Crystal  Symmetry  Case  Method  Remark  Result
aluminum nitride (AlN)  -  defect pair of Mg incorporated on the Al sublattice and Zr incorporated on the Al sublattice (Mg_Al–Zr_Al), ground-state structure at each charge state q  DD-r2SCAN  not checked against measurements  relaxation volume (charge 0) 12.6 Å³; slope of the formation energy with tensile biaxial strain in the (001) plane (charge 0) -366 meV/%; slope of the formation energy with tensile strain under uniaxial stress along [100] (charge 0, minimum over orientations) -140 meV/%; slope of the formation energy with tensile strain under uniaxial stress along [100] (charge 0, maximum over orientations) -126 meV/%
reaction chd* → cyclo[CH2CHCHCHCHCH]* + H* on Rh(111) precovered with 1.9 (EtCp) per nm²  -  1.57 nm² cell, chd: 1,3-cyclohexadiene  optB88-vdW//rev-vdW-DF2  the same calculation in rev-vdW-DF2 missed its lab check on clean surfaces' barriers  activation barrier from the adsorbed reactant 0.45 eV
In-Ga-Zn oxide (amorphous, 2:3:1 metal atomic ratio)  -  O atom (bonded to 1 In and 2 Ga; 3.81 Å from the defect) at an O vacancy holding one H (charge +1; as H on metal; the missing O was bonded to 1 In and 2 Ga; nearest metals Ga at 1.6 Å, In at 2.5 Å, Ga at 2.8 Å, Ga at 2.8 Å and In at 3.2 Å)  r2SCAN  not checked against measurements; a learned potential made the glass; includes a lasting rearrangement of the glass; without the cell's charged background, about 0.2 eV higher per unit of positive charge; with the core hole its sign may differ  initial-state O 1s binding-energy shift (relative to its element's mean in the defect-free film) 0.33 eV; initial-state O 1s binding-energy shift (relative to the same atom without the defect) 0.02 eV
low quartz (silica)  -  defect pair of Al incorporated on the Si sublattice and C incorporated on the Si sublattice (Al_Si–C_Si), total spin moment of 1 μB in the 0 charge state and 0 μB in the -1 charge state  r2SCAN  such values missed their lab check  relaxation energy (charge -1, from the geometry of charge 0) 2.33 eV
4H-silicon carbide  -  S incorporated on the Si sublattice (S_Si), 4H polytype, charge -1, spin 1/2, on the quasi-cubic site of Si, about Cs symmetry, nucleus: C with 4 Si at 1.88 to 1.90 Å, 5.39 Å from the atom with the most spin, mean of 2 alike  r2SCAN on HSE06 geometries  in a test radical the isotropic part was over 25% off the all-electron value  isotropic ¹³C hyperfine coupling a 10.8 MHz; axial ¹³C hyperfine coupling b (A∥ = a + 2b) 0.74 MHz
initially bare α-Al2O3(0001), then modified (O replaced by 2 Cl: 2.9 per nm²)  -  recoil ejection of Cl from the surface, kick along the outward normal to the Cl atom, which has 2 Cl-Al bonds to the surface and lies 0.24 Å below the highest atom, 1.37 nm² cell at 0 K  r2SCAN molecular dynamics  not checked against measurements  outward kinetic energy left to the Cl once it has escaped (estimated after a recoil of 8.246 eV) 0.85 eV
zinc-blende AlAs  F-43m  Si on Al's site, charge +1, Td symmetry, atom: the defect's Si, with 4 As as neighbours  RPBE at r2SCAN's lattice  -  single-atom (Einstein) wavenumber (stiffest axis, with all other atoms held, 64-site cell, one k-point) 343 cm-1
clean (110) surface of tantalum  -  C atom (bonded to H and 2 C, and to 2 Ta of the surface) of intact adsorbed acetylacetone (enol), θ = 0.81 nm⁻²  RPBE ΔSCF on r2SCAN+rVV10 geometries  not checked against measurements  core-level C 1s binding-energy shift (relative to C bonded to H and 2 C in gaseous Hacac, after adding the adsorbate-free surface's work function) -1.11 eV
molybdenum (Mo)  Im-3m  Cl-O pair (Cl on Mo's site and interstitial O), 108-atom host supercell, defects separated by 2.71 Å, no host atom adjacent to both, 5 molybdenum atoms next to the oxygen  r2SCAN  not checked against measurements; the interaction reaches far, so further shells and periodic images may matter  binding energy (positive if they attract) 1.435 eV
the gas-phase dissociation InCp3 → InCp2 + Cp  -  -  ωB97M-V//ωB97X-D3(BJ)  not checked against measurements  bond dissociation energy at 0 K 2.11 eV
hydroxylated (-111) surface of monoclinic HfO2 with 2.3 terminal OH/nm² and 2.3 bridging OH/nm²  -  band of the Hf-O stretch of O bonded to Hf and Mo (mixed with the antisymmetric Hf-O stretch of O bonded to three Hf and Mo; Mo-O stretch of O bonded to three Hf and Mo; one mode per cell) at the reacting site after the step O-H* + MoO2Cl2 → O-MoO2Cl* + HCl, 1.3 nm² surface cell  rev-vdW-DF2  the product may have lower forms  mean length of the stretching bonds 2.214 Å
perovskite SrTiO3 with 4 Ca for Sr and 4 Zr for Ti in 8 formula units  -  one quasi-random cell, stress-free, space group P1  r2SCAN+rVV10  not checked against measurements  mean bond length of Sr 2.642 Å; shortest bond of Sr 2.413 Å; effective coordination number of Sr 8.4; largest displacement of Sr from its ideal site 0.20 Å; mean bond length of Ca 2.511 Å; shortest bond of Ca 2.336 Å
gas-phase dissociative electron attachment e⁻ + Ru(acac)2(cod) → Ru(acac)2⁻ + cod  -  acac: acetylacetonato, cod: 1,5-cyclooctadiene  PBE0-D3(BJ)//ωB97X-D3(BJ)  not checked against measurements  thermochemical threshold energy at 0 K 1.13 eV
hexagonal lanthana  P-3m1  defect pair of N incorporated on the O sublattice and a H interstitial (N_O–H_i), charge +1, spin 1/2, on the O site with 6 La at a mean 2.73 Å, about C1 symmetry, nucleus: La with 6 O at 2.28 to 2.69 Å, 1 H at 2.52 Å and 1 N at 2.91 Å, 2.91 Å from the atom with the most spin  HSE06  this charge is never the stable one  net spin on the atom (in its Voronoi cell) 0.005 electrons; net p spin on the atom (in its PAW sphere) 0.004 electrons; net d spin on the atom (in its PAW sphere) -0.001 electrons; net f spin on the atom (in its PAW sphere) 0.001 electrons
amorphous In-Ga-Zn oxide (In:Ga:Zn = 1:3:6)  -  O atom (bonded to 1 Ga and 2 Zn; 3.12 Å from the defect) at an O vacancy with one H 2.9 Å away (charge -1; as H on metal; the missing O was bonded to 1 Ga and 3 Zn; the metals nearest to the vacant site are Zn at 1.7 Å, Ga at 1.7 Å, Zn at 1.7 Å, Zn at 2.6 Å and Zn at 2.9 Å)  r2SCAN  such values missed their lab check; a learned potential made the glass; metals trap two of the electrons, and in HSE06 such forms are almost never as stable as charge +1  quadrupole coupling C_Q of ¹⁷O 4.56 MHz; field-gradient asymmetry η 0.59
the reaction N2H4* → NH2NH* + H* on Ru(0001) precovered with 3.1 Me-amd per nm²  -  1.59 nm² cell, Me-amd: N,N'-dimethylacetamidinate  harmonic transition-state theory on RPBE//rev-vdW-DF2  the reactant is unbound in this method, so this means little  log10 of the forward rate constant in s⁻¹ (200 °C) 5.8; log10 of the forward rate constant in s⁻¹ (300 °C) 7.1; log10 of the forward rate constant in s⁻¹ (400 °C) 8.0
bare W(100) slab  -  one impact of a neutral 25 eV He atom, at normal incidence, lateral offsets 1.18 Å and 1.79 Å from two W atoms at the top, surface at 0 K, at F_max on the projectile  PBEsol on r2SCAN geometries  not checked against measurements; one trajectory, not a mean  potential energy (relative to the slab at rest and the projectile far away) 19.61 eV
clean GaN(10-10)  -  ordered monolayer of the thiol C10H5F17S (R-SH → RS* + H*, R = 1H,1H,2H,2H-perfluorodecyl, H* on a surface anion), surface density 3.04 molecules per nm², 1 in each cell  rev-vdW-DF2  -  number of gauche bonds in the tails 0 per cell; mean number of bonds to the surface 2 per molecule; mean bond length from the molecule's S to the surface's Ga 2.50 Å
N-vacancy center plus extra F in the near-interface region of the Si3N4/Si(001) structure  -  distance from interface 1 into the amorphous Si3N4: 2.1 Å  HSE06  one site in one model; a lower state of another sort isn't counted; includes a wider rearrangement of the stack; the defect moves or rebonds away from this site; not checked against measurements  binding energy (positive if bound) relative to interstitial F 4.5 Å into the amorphous Si3N4 (Fermi level at the VBM of Si) 4.57 eV; binding energy (positive if bound) relative to interstitial F 4.5 Å into the amorphous Si3N4 (Fermi level at mid-gap of Si) 4.57 eV
gold (Au)  Fm-3m  Au vacancy at the coherent twin boundary on (111), relative to the bulk site  PBEsol on rescaled r2SCAN geometries (VASP)  not checked against measurements  site energy (0.0 Å from the fault's middle, in hexagonal stacking) 0.047 eV; site energy (2.4 Å from the fault's middle, in cubic stacking) 0.026 eV
zinc oxide (ZnO)  -  Os incorporated on the Zn sublattice (Os_Zn), charge +1, spin 3/2, about Cs symmetry, nucleus: O with 3 Zn at 1.95 to 2.07 Å and 1 Os at 1.96 Å, 1.96 Å from the atom with the most spin, mean of 2 alike  PBEsol on HSE06 geometries  the ground state is unsure  isotropic ¹⁷O hyperfine coupling a -9.73 MHz; axial ¹⁷O hyperfine coupling b (A∥ = a + 2b) 3.95 MHz; net spin on the atom (in its Voronoi cell) 0.209 electrons
SiH2Cl2(ads) → SiHCl2(ads) + H(ads) on Si-terminated CoSi2(111) at an EtCp precoverage of 3.4 nm⁻²  -  supercell area of 1.49 nm²  harmonic transition-state theory on RPBE//rev-vdW-DF2  the layer has a lower arrangement that the search missed; the barrier may be too high, as the path starts above the reactants' lowest state; DFT didn't follow the whole path  log10 of the reaction probability per collision from the gas (300 °C, if the layer doesn't block it) -14.2
carbon (C)  Fd-3m  defect pair of a C interstitial and a H interstitial (C_i–H_i), total spin moment of 0 μB in the +1 charge state and 1 μB in the 0 charge state  DD-r2SCAN  -  mass-weighted displacement ΔQ between the charge states (+1/0) 0.34 amu^½ Å; largest displacement of an atom between the charge states (+1/0) 0.03 Å
Hf2Si2O5N2 glass  -  reaction Si-N + HCl → Si-Cl + H-N of one molecule with one Si-N bond, one 1.75 Å bond picked for low TS energy and forming Si–N–Si angles of 110° and 120°, with 2 O and 2 N on the attacked Si and 3 Si on the leaving N  r2SCAN+rVV10  a learned potential made the glass; other bonds change too; the attacked bond doesn't fully break  zero-point correction to the reaction energy (from the free gas and the empty glass) 0.17 eV
amorphous In-Ga oxide (In:Ga = 3:1)  -  O atom (neighbours Ga at 1.88 Å (which has 4 O), In at 2.09 Å (5 O), In at 2.15 Å (5 O); 2.45 Å from the defect) at an O vacancy holding one H (charge +1; as H on metal; the missing O was bonded to 3 In and 1 Ga; nearest metals Ga at 1.8 Å, In at 2.2 Å, In at 2.3 Å, In at 2.8 Å and Ga at 3.4 Å)  r2SCAN  not checked against measurements; a learned potential made the glass; without the cell's charged background, about 0.2 eV higher per unit of positive charge; with the core hole its sign may differ  initial-state O 1s binding-energy shift (relative to its element's mean in the defect-free film) 0.52 eV; initial-state O 1s binding-energy shift (relative to the same atom without the defect) 0.47 eV
amorphous In-Ga oxide (In:Ga = 1:5)  -  Ga atom (bonded to 4 O; to 5 O without the defect; 3.02 Å from the defect) at an O vacancy (charge +2; the missing O was bonded to 1 In and 2 Ga; nearest metals Ga at 1.7 Å, Ga at 2.3 Å, In at 2.5 Å, Ga at 3.0 Å and Ga at 3.2 Å)  LAK on r2SCAN geometries  such values missed their lab check; a learned potential made the glass; the sign means little, as η is near 1  quadrupole coupling C_Q of ⁷¹Ga 14.5 MHz
Ga2O3 in the amorphous phase  -  O atom (bonded to 3 Ga; 3.23 Å from the defect) at an O vacancy holding one H (charge -1; as H on metal; the missing O was bonded to 3 Ga; nearest metals Ga at 1.4 Å, Ga at 1.7 Å, Ga at 2.1 Å, Ga at 3.1 Å and Ga at 3.5 Å)  r2SCAN  not checked against measurements; a learned potential made the glass; metals trap two of the electrons; without the cell's charged background, about 0.2 eV higher per unit of positive charge; with the core hole its sign may differ  initial-state O 1s binding-energy shift (relative to its element's mean in the defect-free film) 0.05 eV; initial-state O 1s binding-energy shift (relative to the same atom without the defect) -0.09 eV
ordered Mg0.5Zn0.5Se  P-4m2  Ag incorporated on the Mg sublattice (Ag_Mg), ordered alloy  DD-RSH-CAM  -  distance from the Ag atom to its nearest neighbour, Se (charge +2) 2.46 Å; displacement of the Ag atom from the lattice site (charge +2) 0.84 Å; distance from the Ag atom to its nearest neighbour, Se (charge +1) 2.58 Å; displacement of the Ag atom from the lattice site (charge +1) 0.01 Å; distance from the Ag atom to its nearest neighbour, Se (charge 0) 2.59 Å; displacement of the Ag atom from the lattice site (charge 0) 0.02 Å
amorphous ternary oxide containing indium and zinc in a mole ratio of 5 to 1  -  O atom (bonded to 4 In; 3.97 Å from the defect) at an O vacancy holding two H (charge 0; as two H on metals; the missing O was bonded to 3 In; nearest metals In at 2.0 Å, In at 2.1 Å, In at 2.2 Å, In at 3.3 Å and Zn at 3.3 Å)  LAK on r2SCAN geometries  such values missed their lab check; a learned potential made the glass  quadrupole coupling C_Q of ¹⁷O -1.54 MHz
amorphous phase of InGaZnO4 (270 K/ps quench)  -  Zn atom (bonded to 6 O; 3.66 Å from the defect) at two interstitial H from a split H2 (charge 0; as one H on metal and a hydroxyl; the metals nearest to either H are Zn at 1.7 Å, In at 2.1 Å, Zn at 2.5 Å, Zn at 2.5 Å and In at 2.7 Å)  r2SCAN  not checked against measurements; a learned potential made the glass; with the core hole its sign may differ  initial-state Zn 1s binding-energy shift (relative to its element's mean in the defect-free film) -0.36 eV; initial-state Zn 1s binding-energy shift (relative to the same atom without the defect) -0.01 eV
manganese substituted for silicon at the coincidence interface between silicon-terminated CoSi2(111) and nitrogen-terminated WC-structured TaN(0001)  -  one solute per 0.86 nm² of interface, lattice-matched at 7:12 surface cells with a 10.9° twist, mismatch strain of -2.2% and -2.2% taken up by TaN  RPBE  the same calculation in r2SCAN missed its lab check; an idealized interface, with no sites tried inside the TaN; a lower structure may exist; the clean interface may be only metastable; the conductor would break within itself first; the fracture surfaces are metastable  Rice-Wang change in the work of separation per solute atom (negative if embrittling) (solute on the TaN fracture surface) 0.16 eV
monoclinic zirconium dioxide  P2_1/c  defect pair of Al incorporated on the Zr sublattice and a F interstitial (Al_Zr–F_i), charge -1, spin 1/2, about C1 symmetry, nucleus: Zr with 8 O at 2.05 to 2.36 Å, 2.23 Å from the atom with the most spin  HSE06  this charge is never the stable one; the isotropic part is numerically unsure by about 3 MHz; the isotropic part lacks core polarization  principal ⁹¹Zr hyperfine value (smallest in size) 12.8 MHz; principal ⁹¹Zr hyperfine value (middle in size) 13.3 MHz; principal ⁹¹Zr hyperfine value (largest in size) 14.3 MHz